Au1 Bi1 I1 P1 [R3m, No. 160] was studied in GGA-PBEsol, where its formation energy per atom equals -0.1 eV per atom.
Within MACE-MPA-0 (machine-learned potential), Al3 Ga1 N6 Sc2 [Cm, No. 8] (-1% [100] uniaxial strain) is found to have a V/N of 10 Å3/atom.
Within GGA-PBEsol, O4 Si1 Sn1 [Cmmm, No. 65] (biaxially strained by -1.5% in the (100) plane) is found to have a min. optical phonon freq. at Γ (imag. as negative) of 125.3 1/cm.
Within GGA-PBEsol, wurtzite InN [P63mc] (-2.25% biaxial strain in the (11-20) plane) is found to have a strain energy of 10.60 meV per atom and an average in-plane stress (σ_xx + σ_yy)/2 (tensile > 0) of -4.675 GPa.